- 3C-silicon carbide (space group F-43m), silver-on-silicon substitution, in its lowest form at each charge: r2SCAN (remark: not checked against measurements) V_rel (q = +1, E_F = VBM) 8.1 Å3, relaxation volume of the defect with charge +1, electron chemical potential at the CBM 7.6 Å3, slope of defect formation energy vs. (001) biaxial tensile strain, charge state +1, Fermi level at VBM -155 meV/%, strain sensitivity of the defect formation energy under [110] uniaxial tensile stress, signed minimum over orientations (q = +1, Fermi level at VBM) -105 meV/%, max. dE_f/dε over orientations (uniaxial stress ∥ [110], tensile ε > 0, q = +1, E_F = E_VBM) -59 meV/%
- low quartz (silica), sodium–aluminum complex (Na_{i}–Al_{Si}), in its lowest form at each charge: r2SCAN (remark: not checked against measurements) V_rel (q = +1, E_F = VBM) 23.5 Å3, relaxation volume of the defect with charge +1, electron chemical potential at the CBM 38.4 Å3
- alpha-alumina, zirconium–calcium complex (Zr_{Al}–Ca_{Al}), in its lowest form at each charge: DD-r2SCAN (remark: not checked against measurements) relaxation volume in charge state 0 22.6 Å3, dE_f/dε for biaxial strain in the (001) plane, tension positive, q = 0 -744 meV/%, strain derivative of the defect formation energy under uniaxial tension along [100], charge state 0 -262 meV/%
- monoclinic hafnium oxide (space group P21/c), silicon–niobium complex (Si_{Hf}–Nb_{Hf}), in its lowest form at each charge: DD-r2SCAN (remark: not checked against measurements) V_rel (q = +1, E_F = VBM) -5.1 Å3, relaxation volume of the defect with charge +1, electron chemical potential at the CBM -3.9 Å3, slope of defect formation energy vs. (001) biaxial tensile strain, charge state +1, Fermi level at VBM 173 meV/%, dE_f/dε (uniaxial stress ∥ [100], tensile ε > 0, q = +1, E_F = E_VBM) 32 meV/%
- zircon (ZrSiO4), vacancy–fluorine complex (v_{O}–F_{O}), in its lowest form at each charge: DD-r2SCAN (remark: not checked against measurements) V_rel (q = +1, E_F = VBM) -2.7 Å3, relaxation volume of the defect with charge +1, electron chemical potential at the CBM 1.6 Å3, slope of defect formation energy vs. (001) biaxial tensile strain, charge state +1, Fermi level at VBM 36 meV/%, strain sensitivity of the defect formation energy under [100] uniaxial tensile stress, signed minimum over orientations (q = +1, Fermi level at VBM) -18 meV/%, max. dE_f/dε over orientations (uniaxial stress ∥ [100], tensile ε > 0, q = +1, E_F = E_VBM) 53 meV/%
- zinc-blende ZnS (space group F-43m), Ag on Zn's site, in its lowest form at each charge: r2SCAN (remark: not checked against measurements) V_rel (q = -1, E_F = VBM) 6.6 Å3, relaxation volume of the defect with charge -1, electron chemical potential at the CBM -2.8 Å3, slope of defect formation energy vs. (001) biaxial tensile strain, charge state -1, Fermi level at VBM -26 meV/%, dE_f/dε (uniaxial stress ∥ [110], tensile ε > 0, q = -1, E_F = E_VBM) -13 meV/%
- wurtzite zinc oxide, tantalum-on-zinc substitution, in its lowest form at each charge: r2SCAN (remark: not checked against measurements) V_rel (q = +3, E_F = VBM) 19.7 Å3, relaxation volume of the defect with charge +3, electron chemical potential at the CBM 24.7 Å3, slope of defect formation energy vs. (001) biaxial tensile strain, charge state +3, Fermi level at VBM -277 meV/%, dE_f/dε (uniaxial stress ∥ [100], tensile ε > 0, q = +3, E_F = E_VBM) -73 meV/%
- wurtzite aluminum nitride (space group P63mc), scandium–carbon complex (Sc_{Al}–C_{N}), in its lowest form at each charge: HSE06 (remark: the pair may not be bound; not checked against measurements) V_rel (q = -1, E_F = VBM) 10.9 Å3, relaxation volume of the defect with charge -1, electron chemical potential at the CBM 3.9 Å3, slope of defect formation energy vs. (001) biaxial tensile strain, charge state -1, Fermi level at VBM -413 meV/%, dE_f/dε (uniaxial stress ∥ [100], tensile ε > 0, q = -1, E_F = E_VBM) -147 meV/%